Formula  Symmetry  Method  Remark  Formation enthalpy [eV per atom]
Ba5Ga  #123  PBEsol+D3(BJ)  doubtful: it includes the strain energy of another functional's geometry  -0.06
CaAuSb  #186  GGA-PBEsol  -  -0.84
InTeO3H  #2  r²SCAN  -  -1.00
YScInN3  #44  GGA-PBEsol  -  -1.24